Computed values

At the r2SCAN with the coupling to phonons level, Al2Zr5C3 (space group R-3m) shows a γ (r2SCAN) of 8.55 mJ/(mol K²). According to r2SCAN with the coupling to phonons, NaHg7 (space group Fm-3m) has a γ (r2SCAN) of 8.22 mJ/(mol K²). At the r2SCAN with the coupling to phonons level, Pt4Ho3 (space group R-3) shows a γ (r2SCAN) of 7.10 mJ/(mol K²). At the r2SCAN with the coupling to phonons level, Ga4CuPd3 (space group R3) shows a γ (r2SCAN) of 3.75 mJ/(mol K²).